{"compound": "Pd(111) deposited on SrF2(110)", "method": "r2SCAN+rVV10", "interlayer distance at the interface [Å]": 2.59}